Computed values

Crystal & Space group & Case & Functional & Remark & Result \\
\hline
one Li atom on free-standing monolayer 1H-TaS2 with two S vacancies, one in each face and as close as they can be & - & - & rev-vdW-DF2 & not checked against measurements; assumes that the spin changes freely & barrier to pass through the sheet from where it lands 2.83 eV \\
wurtzite ZnO & P63mc & Cu on Zn's site next to N on O's site, charge 0, spin 1, about C1 symmetry, nucleus: N with 1 Cu at 1.82 Å and 3 Zn at 1.96 to 2.06 Å, part of the defect, 1.82 Å from the atom with the most spin & HSE06 & - & net p spin on the atom (in its PAW sphere) 0.533 electrons \\
AlCl₃/Ru(0001), clean surface & - & coverage 0.99 per nm², reacted: split into AlCl2 (on Ru) and Cl (on Ru), 1 Al-Cl bond opened & r2SCAN+rVV10 & this method missed its lab check; counts from the monomer, though the vapour can be largely dimers; other products may be lower & reactive adsorption energy from the gas (negative if exothermic) -2.96 eV \\
otherwise H-terminated Si(110) & - & reaction SiH3Cl(g) → SiH3* + Cl* (dissociative adsorption) at two bonded surface atoms (bare Si and bare Si), lateral cell area of 1.25 nm² & HSE06-D3(BJ)//r2SCAN+rVV10 with a CCSD(T) cluster correction & r2SCAN+rVV10 missed its lab check on barriers & activation barrier (from the adsorbed state) 0.21 eV; transition-state energy (relative to the separated reactants) -0.19 eV; reverse barrier 2.25 eV; overall barrier (largest rise from any state to a later one) 0.21 eV \\
the reaction Mo(N(CH3)2)4* → Mo(N(CH3)2)3* + N(CH3)2* on Mo(110) precovered with 9.1 NH per nm² & - & 1.75 nm² cell & harmonic transition-state theory on r2SCAN+rVV10//rev-vdW-DF2 & the same calculation in rev-vdW-DF2 missed its lab check on clean surfaces' barriers; the barrier may be too high, as the path starts above the reactants' lowest state; the layer rearranges into a higher form than its reference, and a lower one may exist; may be too fast, as any rise to the separated fragments isn't counted & log10 of the reaction probability per collision from the gas (300 °C, if the layer doesn't block it) -1.3 \\
gas-phase reaction GeH3(vinyl) → GeH3 + vinyl & - & - & CCSD(T)//PBE0-D3(BJ) & not checked against measurements & bond dissociation enthalpy at 298 K 358.7 kJ/mol \\
the aqueous equilibrium [Pb(H2O)6]²⁺ + C3H3N2⁻ ⇌ [Pb(C3H4N2)(OH)(H2O)2]⁺ + 3 H2O & - & ligand, in any protonation state: imidazole & PBE0-D3(BJ)/SMD//B3LYP-D4 with 12 explicit outer waters & the same calculation in ωB97M-V/SMD missed its lab check; the method's mean absolute error on like measurements is 2.2 log units & log10 of the binding constant at 25 °C 10.7 \\
wurtzite AlN with Gd on 16.7% of the cation sites & - & (0001) film at +3% biaxial strain, one quasi-random Al40Gd8N48 cell & r2SCAN & the same calculation in r2SCAN+rVV10 missed its lab check & electromechanical coupling kt² 13.8 % \\
m-HfO$_{2}$ (011) slab in vacuum (P21/c, 5 cation layers) & - & before adsorption & r2SCAN+rVV10 & not checked against measurements & surface stress along the cell's 5.09 Å edge (positive if tensile) -0.58 N/m; surface stress perpendicular to the cell's 5.09 Å edge (positive if tensile) 4.20 N/m; magnitude of the shear surface stress along the cell's 5.09 Å edge 0.14 N/m \\
amorphous-phase InGaZnO$_{4}$ & - & reaction Zn-O + HF → Zn-F + H-O of one molecule with one Zn-O bond, at one 2 Å bond picked for a low transition state, with the attacked Zn bonded to 4 O, and the leaving O to 1 Ga, 2 Zn and 1 In at angles of 111°, 120° and 122° to the bond & r2SCAN+rVV10 & this method missed its lab check on reaction energies; a learned potential made the glass; other bonds change too; the search is unsure in glasses with a metal; the molecule falls apart with no barrier & free energy of reaction (each gas at 1 bar, 25 °C) -0.03 eV; free energy of reaction (each gas at 1 bar, 400 °C) 0.55 eV; free energy of reaction (each gas at 1 bar, 900 °C) 1.29 eV \\
nitrided SiO$_{2}$ film on the Si(001) substrate & - & N atom (bonded to 3 Si at 1.73 to 1.76 Å; 3.7 Å from the defect's centre; 0.3 Å into the amorphous SiO2 from the interface) at a regular Si-Si bond with added 2 F (charge 0; 1.3 Å into the Si from the interface) in a stack & HSE06 & one small model of the interface & intrinsic-atomic-orbital (IAO) charge of N (ground state) -1.12 e \\
gas-phase reaction Ru(C2H5)Cp(CO)2 + Si(OH)(NH2)3 → Ru(OSi(NH2)3)(C2H5)(CO)2 + CpH & - & second reactant: a molecular model of a silanol on nitride; surface modeled: silicon nitride & r2SCAN-D4//ωB97X-D3(BJ) & not checked against measurements; the new group bends back onto the metal, which a surface may not allow & reaction enthalpy at 298 K 76.8 kJ/mol \\
gaseous RhH(OAc)2 & - & name: bis(acetato)hydridorhodium & ωB97X-D3(BJ) & - & Rh-H distance (center to ligand) 1.487 Å; Rh-O distance (center to ligand) 2.058 Å; H-Rh-O angle 91 degrees; smallest O-Rh-O angle 63 degrees; largest O-Rh-O angle 178 degrees \\
indium nitride & No. 186 & vacancy on the N sublattice at the (10-10) inversion domain wall (IDB* model), charge state +1 & HSE06 on r2SCAN geometries & not checked against measurements & segregation energy (on the site nearest the fault plane, negative if bound) -0.195 eV \\
HfZrO4 & Pc & Ag on Hf's site, an ordered alloy, in its lowest form at each charge & HSE06 & not checked against measurements & lowest principal value of the elastic dipole (positive if it expands the crystal) (charge -1, Fermi level at the valence band top) -5.1 eV; middle principal value of the elastic dipole (positive if it expands the crystal) (charge -1, Fermi level at the valence band top) 0.2 eV; highest principal value of the elastic dipole (positive if it expands the crystal) (charge -1, Fermi level at the valence band top) 10.4 eV \\
Ta & Im-3m & Au on Ta's site & r2SCAN + defect scattering theory & - & residual resistivity in the dilute limit 3.90 μΩ cm per at.% \\
layered hexagonal (held flat) GaN with Sb on 8.33% of the cation sites & - & stress-free, one quasi-random Ga44Sb4N48 cell & r2SCAN+rVV10 & not checked against measurements & lattice constant a 3.365 Å; lattice constant c 4.737 Å \\
bare (100) face of TiN & - & reaction [C2H3O2]* + TiCl4 → Cl* + [C2H3O2]TiCl3* at a full inhibitor layer of acetic acid (bound by AcOH → C2H3O2* + ½ H2; 5.6 per nm²), 1.78 nm² supercell, gas pressure 10 Pa & transition-state theory on r2SCAN+rVV10 & not checked against measurements; an unconfirmed saddle; with estimated vibrations & log10 of the reverse rate constant in s⁻¹ (250 °C) 11.4 \\
O-vacancy defect near the interface of an amorphous Al$_{2}$O$_{3}$ film on amorphous InGaZn$_{4}$O$_{7}$ & - & 0.7 Å into the amorphous Al2O3 from interface 1, total charge +2, reaction: H in the O vacancy + H on a nearby anion → the vacancy + H2 & HISS & one path at one site in one model; the H2 is bound to the site; the reactants have a lower arrangement; not checked against measurements & forward barrier 0.02 eV; reaction energy (final less initial state) -0.72 eV \\
H_i in a-In-Ga-O (In:Ga = 2:1) & - & 180-atom cell, configuration 5 & r2SCAN & a learned potential made the glass; not checked against measurements & mean energy over all O sites, relative to the most stable form found (charge +1) 0.82 eV; standard deviation of the energy over all O sites (charge +1) 0.41 eV \\
gaseous RuOI2 & - & name: diiodooxoruthenium & ωB97M-V//ωB97X-D3(BJ) & a ground state's spin is unsure & I 5p share of the orbital emptied by vertical ionization 68 %; Ru 4d share of the orbital emptied by vertical ionization 32 %; root-mean-square radius of the orbital emptied by vertical ionization 2.3 Å \\
SiH$_{3}$N(CH$_{3}$)$_{2}$ adspecies on the Si termination of NiSi$_{2}$(111) & - & - & detailed balance with unit sticking on r2SCAN+rVV10//rev-vdW-DF2 & the same calculation in rev-vdW-DF2 missed its lab check on binding energies & log10 of the desorption rate constant in s⁻¹ (200 °C) 7.8; log10 of the desorption rate constant in s⁻¹ (300 °C) 9.5; log10 of the desorption rate constant in s⁻¹ (400 °C) 10.7 \\
Pca2_1 HfO$_{2}$(111) ferroelectric capacitor with V-terminated VN(111) electrodes under short-circuit boundary conditions & - & 6 cation planes thick, rock-salt VN strained to fit the film, abrupt single-domain model, polarization counted from cubic fluorite, at the interface that the polarization points away from & r2SCAN+rVV10 & not checked against measurements; the electrode is strained by up to 7.3%; an electrode reconstructed & areal density of contacts from the film's O to the electrode's V 22.3 per nm²; shortest length of contacts from the film's O to the electrode's V 2.07 Å; mean length of contacts from the film's O to the electrode's V 2.18 Å; areal density of contacts from the film's Hf to the electrode's V 35.7 per nm²; shortest length of contacts from the film's Hf to the electrode's V 2.75 Å; mean length of contacts from the film's Hf to the electrode's V 3.29 Å \\
the reaction SiF2I* → SiF2* + I* on Si-terminated PtSi(011) (axes b < a < c) & - & - & rev-vdW-DF2 & not checked against measurements & reaction energy (each species adsorbed separately) -0.44 eV \\